| crystal | system | functional | remark | quadrupole coupling C_Q of ¹⁷O [MHz] |
|---|---|---|---|---|
| a-InGaZnO4 obtained at a quenching rate of 270 K ps⁻¹ | O atom (bonded to 1 In, 1 Ga and 2 Zn; 2.62 Å from the defect) at interstitial H (charge -1; as H on metal; nearest metals Zn at 1.7 Å, Zn at 1.7 Å, Zn at 2.4 Å, Zn at 2.5 Å and Zn at 3.0 Å) | HSE06 on r2SCAN geometries | such values missed their lab check; a learned potential made the glass; usually not the lowest form at this charge | 3.88 |